Computed values

1. Cu(100) (clean surface), reaction MoCl5 → MoCl4* + Cl* at a full inhibitor layer of (dimethylamino)trimethylsilane (bound by SiMe3(NMe2) → SiC5H14N* + ½ H2; 2.0 per nm²), less one molecule per cell,, slab cell with a surface area of 1.01 nm²: r²SCAN+rVV10 r‡(Mo–Cl) for the reacting atoms 3.35 angstrom, r‡(Cl–Cu) for the reacting atoms 2.27 angstrom
2. clean TiN (100) facet, reaction MoO2Cl2 → MoO2Cl* + Cl* at a full inhibitor layer of benzaldehyde (bound by benzaldehyde → benzaldehyde*; 2.2 per nm²), less one molecule per cell,, slab cell with a surface area of 1.78 nm²: r²SCAN+rVV10 r‡(Mo–Cl) for the reacting atoms 4.36 angstrom, r‡(Cl–Ti) for the reacting atoms 3.02 angstrom
3. (0001) face of ruthenium with atomic oxygen adsorbed in one of every four hcp hollows (2×2 periodicity), reaction MoCl5 → MoCl4* + Cl* at a full inhibitor layer of aniline (bound by aniline → C6H6N* + ½ H2; 4.0 per nm²), less one molecule per cell,, slab cell with a surface area of 1.76 nm²: r²SCAN+rVV10 r‡(Mo–Cl) for the reacting atoms 3.79 angstrom, r‡(Mo–O) for the reacting atoms 1.95 angstrom, r‡(Cl–Ru) for the reacting atoms 2.38 angstrom